Calculated properties

Cs₃H₃O₈P₂ (#8) was studied in hybrid DFT (HSE06), where its computed lowest direct bandgap equals 6.55 eV and its computed energy gap including spin-orbit interaction equals 6.56 eV.
AuGdPdSi₂ (#119) was studied in DFT (r2SCAN), where its minimum Si–Si interatomic distance equals 2.31 Å, its closest Au–Si contact distance equals 2.51 Å, its closest Pd–Si contact distance equals 2.51 Å and its closest Gd–Si contact distance equals 3.18 Å.
Within DFT (r2SCAN), Ag₂Ca₂Ge (#15) is found to have a CIELAB lightness L* of 81, a CIELAB red-green coordinate a* of 1, a colour coordinate b* of 2 and a C* value in CIELAB color space of 2.
Within hybrid DFT (HSE06), AlTe (#42) is found to have a computed lowest direct bandgap of 2.50 eV, a computed energy gap including spin-orbit interaction of 1.41 eV and a computed direct gap E_g,dir with spin-orbit coupling included of 2.42 eV.
NbPd14Zn (P4/mmm) was studied in DFT (r2SCAN), where its principal component of the electric field gradient at the niobium site equals -2.14 ×10²¹ V/m², its Nb-site field-gradient asymmetry parameter equals 0.00, its Nb quadrupolar coupling magnitude equals 16.6 MHz, its highest Nb NQR frequency equals 2.76 MHz, its principal component of the electric field gradient at the zinc site equals -0.30 ×10²¹ V/m² and its Zn-site field-gradient asymmetry parameter equals 0.00.
Ag₃RuSc₄ (#123) was studied in DFT (r2SCAN), where its mean atomic volume equals 19.0 Å³/atom.
Within DFT (r2SCAN), Ca3MgRh8 (R3m) is found to have an unscreened Drude ħω_p of 4.46 eV, a lowest of the three principal unscreened plasma energies of 4.28 eV, an energy of the lowest plasmon mode of 9.83 eV, a plasmonic figure of merit −ε′/ε″ at 633 nm of 1.0, a solar absorptance of an opaque sample of 29 % and a luminous transmittance of a 10 nm thick film of 24 %.
CrMg₁₄O₁₆Zn (#47) was studied in r2SCAN+U, where its average Bader charge of Mg equals 1.74 e, its average Bader charge of Zn equals 1.29 e, its average Bader charge of Cr equals 1.42 e and its average Bader charge of O equals -1.70 e.
Cd4SeS3 (R3m) was studied in r2SCAN+rVV10, where its mean Bader basin volume V_Bader of Cd equals 20.9 Å³, its mean Bader basin volume V_Bader of Se equals 33.3 Å³ and its mean Bader basin volume V_Bader of S equals 29.9 Å³.
Within r2SCAN+rVV10, Bi₄Se₇Sn (#164) is found to have a G of 21.7 GPa, an E of 54.2 GPa, a Poisson ratio (ν) of 0.25, a density ρ of 7.27 g/cm3, a bulk modulus under hydrostatic loading of 33.1 GPa and an elastic anisotropy index Aᵁ of 1.5. Experimentally, Bi4Se7Sn (trigonal) has a density of 7.324 g/cm³ (calculated from X-ray cell).
Within DFT (r2SCAN), B₂Hf₂Ru₅Zn (#127) is found to have a bare plasma frequency ω_pl of 3.59 eV, a r.m.s. Fermi speed of 3.05 ×10⁵ m/s, a ρ_0 × λ of 12.9 ×10⁻¹⁶ Ω m², a minimum unscreened plasma frequency of 2.94 eV, a largest intraband plasma frequency of 4.62 eV and a product of bulk resistivity and mean free path (ρ_0λ) along the optimal axis of 8.49 ×10⁻¹⁶ Ω m².
Within r2SCAN+rVV10, C12H14N4O4Zn (C2/c) is found to have a conduction-band effective mass of 7.00 mₑ.
MnPd4In (C2/m) was studied in DFT (r2SCAN) (remark: metallic, and in good metals electrons carry most of the heat), where its Pugh's ductility index (B/G) equals 3.30, its longitudinal wave speed c_L equals 4.48 km s⁻¹, its S-wave velocity V_S equals 2.08 km s⁻¹, its mean sound speed equals 2.35 km s⁻¹, its θ_D equals 279 K and its minimum phonon thermal conductivity equals 0.77 W/mK.
MgO₆Pb₂U (#14) was studied in r2SCAN shifted to the HSE06 gap, where its long-wavelength index of refraction equals 2.29, its electronic contribution to the dielectric constant equals 5.27, its real refractive index (589 nm) equals 2.39, its birefringence Δn at long wavelengths equals 0.076, its birefringence value (Δn) at λ = 589 nm equals 0.083 and its ν_d equals 18.
Within DFT (r2SCAN), AuCu₂GeSe₄ (#121) is found to have a 450 nm reflectance of 26 %, a 550 nm reflectance of 23 %, a 633 nm reflectance of 27 % and a 650 nm reflectance of 28 %.
AgBiO₈Se₂ (#82) was studied in DFT (r2SCAN), where its average Bader charge of Ag equals 0.81 e, its average Bader charge of Bi equals 2.18 e, its average Bader charge of Se equals 2.96 e and its average Bader charge of O equals -1.11 e.
HfWMn2 (P4/mmm) was studied in DFT (r2SCAN), where its interband ε_2 at 0.5 eV equals 2.8, its interband ε_2 at 0.75 eV equals 4.4, its interband ε_2 at 1 eV equals 12, its interband ε_2 at 1.25 eV equals 24, its interband ε_2 at 1.5 eV equals 34 and its interband ε_2 at 2 eV equals 36.
Within DFT (r2SCAN), AsCeOV (#129) is found to have an average Bader charge of Ce of 2.01 e, an average Bader charge of V of 0.81 e, an average Bader charge of As of -1.53 e and an average Bader charge of O of -1.28 e.
Within DFT (r2SCAN), Hf₂MgSc₉ (#123) is found to have a minimum Sc–Sc interatomic distance of 3.14 Å, a closest Sc–Hf contact distance of 3.19 Å and a closest Sc–Mg contact distance of 3.26 Å.
Sc3Ag9Zn2 (Immm) was studied in DFT (r2SCAN), where its mean Bader basin volume V_Bader of Sc equals 12.2 Å³, its mean Bader basin volume V_Bader of Ag equals 21.4 Å³ and its mean Bader basin volume V_Bader of Zn equals 14.7 Å³.
Within DFT (r2SCAN), Er₂S₃ (#11) is found to have a Pugh's ductility index (B/G) of 2.25, a longitudinal wave speed c_L of 4.47 km s⁻¹, a S-wave velocity V_S of 2.36 km s⁻¹, a mean sound speed of 2.64 km s⁻¹, a θ_D of 279 K and a minimum phonon thermal conductivity of 0.64 W/mK.
B₂Li₂Se₅ (#15) was studied in DFT (r2SCAN), where its conduction-band effective mass equals 0.82 mₑ.
Within r2SCAN+rVV10, CFN₂V (#63) is found to have a mean Bader basin volume V_Bader of V of 8.8 Å³, a mean Bader basin volume V_Bader of C of 5.0 Å³, a mean Bader basin volume V_Bader of N of 13.5 Å³ and a mean Bader basin volume V_Bader of F of 12.4 Å³.
Within r2SCAN+rVV10 shifted to the HSE06 gap, Br₂GeN₂ (#12) is found to have a direct absorption onset at α = 1 μm⁻¹ of 3.59 eV, a computed E_onset − E_g of 0.44 eV, a direct absorption onset at α = 10 μm⁻¹ of 3.83 eV, a direct absorption coefficient at 589 nm of 0.00 per μm and a maximum theoretical PV efficiency for a 0.5-micrometer-thick absorber (direct absorption only) of 0.8 %.